With CHGNet 0.3.0 (machine-learned potential), we obtain for CoNiFeCu in Pmm2, orthorhombic an atomic volume of 11.3 A^3/atom. Calculations on Fe3Pt2Ni in P3m1, trigonal with r2SCAN yield an E_f of -0.07 eV/atom. Calculations on RbCrSe2 in R-3m, rhombohedral with PBEsol yield an elastic stiffness constant C33 of 85.49 GPa, an elastic stiffness constant C44 of 29.94 GPa, a maximum site-projected spin moment of 2.998 μ_B, a magneto-crystalline anisotropy energy per atom (positive values indicate an easy axis) of 0.012 meV/atom, a MAE per unit volume (positive for easy-axis anisotropy) of 0.080 MJ/m³ and a μ_orb of the most magnetic element of 0.002 μ_B. Calculations on Hf4MoSi3 in I4/mcm, tetragonal with PBEsol yield an E_f of -0.77 eV/atom. Calculations on CaAu5Si2 in Immm, orthorhombic (-0.5% uniaxial strain parallel to [010]) with rMS-RPBEl yield a density of states within about 0.2 eV of the Fermi energy of 0.308 states/eV per atom. With LDA, we obtain for In2O in R-3m, rhombohedral a density of states within about 0.2 eV of the Fermi energy of 0.198 states/eV per atom. Calculations on BaMg2Ag3 in P4/mmm, tetragonal with r2SCAN+rVV10 yield an E_f of -0.12 eV/atom. Calculations on Ta4Cr3C7 in R3 (spins up-up-down) with rMS-RPBEl yield a density of states within about 0.4 eV of the Fermi energy of 0.327 states/eV per atom, a spin polarization near the Fermi level of -15.57 % and a maximum site-projected spin moment of 2.115 μ_B. With LDA, we obtain for Cs3Au2I in P4/mmm, tetragonal an atomic volume of 36.0 A^3/atom. With PBEsol, we obtain for NbCo3Si4 in R3 an atomic volume of 12.1 A^3/atom. Calculations on Mn3Ge in I4/mmm, tetragonal with HSE06 yield a total magnetic moment per atom of 0.30 μB/atom. When it is measured, the saturation moment per atom is 0.23 μB (D0_22, 298 K, composition Mn3.4Ge). With HSE06, we obtain for TlInSn2Bi2 in Cm (remark: doubtful: it includes the strain energy of another functional's geometry) an E_f of 0.11 eV/atom.